DFT results

At the r²SCAN+rVV10 level, tetragonal ZnCN2 (110) on hexagonal MnTe (11-20) shows a work of separation of 0.55 J/m², a shortest distance across of 2.12 Å and an interface dipole of 0.47 eV. At the a dielectric-dependent hybrid with spin–orbit coupling level, La0.5Y0.5GaO3/LaAlO3 on LaAlO3(001) (remark: this method failed a lab check: barrier for electrons) shows an electron barrier from the first layer into the second of -0.494 eV.